DFT results

crystal; space group; system; functional; remark; result
tetragonal NbNi2Ga; P4/mmm, No. 123; -; LDA; -; atomic volume 12.4 Å³/atom
monoclinic Rb4NbO4; C2/m, No. 12; -; HSE06; -; lowest optical phonon frequency at Γ (imaginary shown as negative) -198.1 cm^-1
monoclinic Sc2InN3; C2/m, No. 12; -; PBEsol; -; lowest optical phonon frequency at Γ (imaginary shown as negative) 126.6 cm^-1
monoclinic MgSn5Te6; C2/m, No. 12; -; PBEsol; -; bulk modulus B 47 GPa
cubic Pt7Ga; Fm-3m, No. 225; -; PET-OMat-S (machine-learned potential); without LO-TO splitting; highest optical phonon frequency at Γ 195 cm^-1
Ba2SrCa; P4mm; -; LDA; -; E_f 0.01 eV per atom
cubic MgCd2Nd; Fm-3m, No. 225; -; HSE12; -; atomic volume 26.1 Å³/atom
trigonal GaSiIO6; P312, No. 149; -; PBEsol; without LO-TO splitting; highest optical phonon frequency at Γ 689 cm^-1
tetragonal ordered TiMnAl1.5Ga0.5; I4mm, No. 107; -; PBEsol; -; bulk modulus B 131 GPa
LiO2; Immm; -; r²SCAN; -; "DOS within ~0.2 eV of EF 0.337 states/eV per atom; direction-averaged Drude plasma frequency 3.401 eV; ρ × λ (directional average) 15.88 10⁻¹⁶ Ω m²"
tetragonal ordered Ga0.25Al0.75N; P-4m2, No. 115; -2.4% biaxial strain in the (001) plane; r²SCAN; -; "strain energy 12.25 meV per atom; ⟨σ∥⟩ (tension positive) -7.737 GPa"
AgAlGeSe4; I-4; -; PBEsol; -; "elastic stiffness constant C33 53.63 GPa; elastic stiffness constant C44 27.92 GPa; Poisson's ratio (Voigt–Reuss–Hill average) 0.274; longitudinal sound velocity vl (polycrystalline) 3.497 km/s; aggregate shear-wave velocity VS 1.951 km/s; θD from the mean sound velocity 223.2 K"
monoclinic TeSe2; C2/m, No. 12; -1.5% biaxial strain in the (100) plane; rev-vdW-DF2; -; "strain energy 2.943 meV per atom; ⟨σ∥⟩ (tension positive) -0.990 GPa"
VGaF6; R-3; +1.5% biaxial strain in the (0001) plane; TM; -; "maximum spin magnetic moment on a single atom 1.830 Bohr magnetons; strain energy -0.125 meV per atom; ⟨σ∥⟩ (tension positive) 0.854 GPa"
CaCd2Sb2; P-3m1; at 2 GPa; r²SCAN; doubtful; static dielectric constant 21.0
SrGa2O4; P21; -; r²SCAN; -; "cell parameter a 5.316 Å; b 8.986 Å; c-axis length 8.492 Å; D_calc 4.777 g/cm^3; ⟨dNN⟩ 1.931 Å; β angle of the conventional unit cell 93.75 degrees"
orthorhombic BiNO2F6; Cmmm, No. 65; -; LDA; doubtful; hole effective mass (harmonic mean over directions) 4.498 m₀
monoclinic CsHSe3; P21, No. 4; -; r²SCAN; -; E_f -0.50 eV per atom
cubic BaCaAgBi; F-43m, No. 216; -; PBEsol; -; lowest optical phonon frequency at Γ (imaginary shown as negative) 53.10 cm^-1
orthorhombic TiW2TaSi4; Pmm2, No. 25; -; PET-OMat-S (machine-learned potential); -; lowest optical phonon frequency at Γ (imaginary shown as negative) 59.54 cm^-1
ZrTa2Rh9; P-3m1; +2% uniaxial strain along [11-20]; PBEsol; -; "DOS within ~0.4 eV of EF 0.701 states/eV per atom; strain energy 7.092 meV per atom; axial stress under uniaxial loading (tensile positive) 7.551 GPa"
cubic Cd6TiO8; Fm-3m, No. 225; -; r²SCAN+D3(BJ); -; E_f -1.66 eV per atom
rhombohedral ordered Sn0.5Ge0.25Si0.25; R3m, No. 160; +1.5% biaxial strain in the (0001) plane; r²SCAN; -; "strain energy 4.898 meV per atom; ⟨σ∥⟩ (tension positive) 1.930 GPa"
hexagonal YMgAl; P-62m, No. 189; -; LAK; -; DOS within ~0.2 eV of EF 0.473 states/eV per atom